DFT results

| Compound | Space group | System | Method | Result |
|---|---|---|---|---|
| Mg2CdZnO4 | P4/mmm | -1.5% biaxial strain in the (001) plane | LDA | E_strained − E_unstrained 4.861 meV/atom; average in-plane stress (tensile positive) -5.002 GPa |
| GaS | - | sheet, uniaxial strain of +1.6% in the sheet plane, transverse to the shortest primitive vector | revPBE+D3(BJ) | E_strained − E_unstrained 1.700 meV/atom; 2D uniaxial stress σ (positive in tension) 1.264 N/m |
| HfZrGe2O8 | I-4, #82 | uniaxially strained by -1.5% along [110], zero transverse strain | GGA-PBE | E_strained − E_unstrained 3.117 meV/atom; uniaxial tensile stress (negative in compression) -5.788 GPa |
| LiNiO6Cl | P312, #149 | (11-20) in-plane biaxial strain of +1% | PET-MAD-S 1.6 (machine-learned potential) | E_strained − E_unstrained 1.109 meV/atom; average in-plane stress (tensile positive) 1.848 GPa |
| Ba3In2O6 | I4/mmm | -1.2% uniaxial strain along [001] | MACE-MPA-0 (machine-learned potential) | E_strained − E_unstrained 0.941 meV/atom; uniaxial tensile stress (negative in compression) -1.394 GPa |
| Ca2TiPtO6 | C2/m, #12 | (010) in-plane biaxial strain of -1% | MACE-MPA-0+D3(BJ) (machine-learned potential) | E_strained − E_unstrained 2.740 meV/atom; average in-plane stress (tensile positive) -3.953 GPa |
| HfZrS4 | P-3m1, #164 | -1.6% uniaxial deformation along [1-100] | PET-OMat-S+D3(BJ) (machine-learned potential) | E_strained − E_unstrained 2.090 meV/atom; uniaxial tensile stress (negative in compression) -1.989 GPa |
| MgB2TiO6 | R-3, #148 | (11-20) in-plane biaxial strain of +1.6% | GGA-PBE | E_strained − E_unstrained 3.772 meV/atom; average in-plane stress (tensile positive) 4.295 GPa |
| SnSiGe2 | P3m1, #156 | (0001) in-plane biaxial strain of +3% | GFN1-xTB (tight binding) | E_strained − E_unstrained 16.52 meV/atom; average in-plane stress (tensile positive) 3.290 GPa |
| Ti2CuAl | Cmmm, #65 | +3.6% uniaxial deformation along [100] | PET-OMat-S (machine-learned potential) | E_strained − E_unstrained 2.265 meV/atom; uniaxial tensile stress (negative in compression) 1.424 GPa |
| In3GaSe3S | P3m1, #156 | (0001) in-plane biaxial strain of -4.5% | LDA | E_strained − E_unstrained 34.68 meV/atom; average in-plane stress (tensile positive) -5.032 GPa |
| TaNbAsP | Pmm2 | -1.5% biaxial strain in the (001) plane | MACE-MPA-0 (machine-learned potential) | E_strained − E_unstrained 9.274 meV/atom; average in-plane stress (tensile positive) -6.063 GPa |
| Ta3WS8 | Imm2, #44 | (010) in-plane biaxial strain of +1.2% | PBE+D3(BJ) | E_strained − E_unstrained 4.313 meV/atom; average in-plane stress (tensile positive) 3.173 GPa |
| β-H2CdO2 | - | (0001) in-plane biaxial strain of -0.5% | PBE+D3(BJ) | E_strained − E_unstrained 0.281 meV/atom; average in-plane stress (tensile positive) -0.727 GPa |
| Al5PAs4 | R3m, #160 | (0001) in-plane biaxial strain of +1% | PET-OMat-S (machine-learned potential) | E_strained − E_unstrained 2.235 meV/atom; average in-plane stress (tensile positive) 1.534 GPa |
| Ge7Si | Cmm2, #35 | (001) in-plane biaxial strain of -1% | PET-OMat-S (machine-learned potential) | E_strained − E_unstrained 2.095 meV/atom; average in-plane stress (tensile positive) -1.456 GPa |